DFT results

We ran PBEsol on Ag2Ge4As3P3 in P1 and found that its alloy formation enthalpy from the Cc parent compounds AgGe2P3 and AgGe2As3 is 13.73 meV atom⁻¹.